Computed values

We ran r2SCAN on Ca$_{2}$Pd$_{4}$ZnGe$_{3}$ (#115) and found that its minimum Pd–Ge interatomic distance is 2.44 Å, its minimum Pd–Zn interatomic distance is 2.52 Å and its minimum Ca–Pd interatomic distance is 3.26 Å.
We ran r2SCAN on Ba$_{2}$CuGa$_{3}$ (#25) and found that its formation energy from the elements is -0.4 eV atom⁻¹.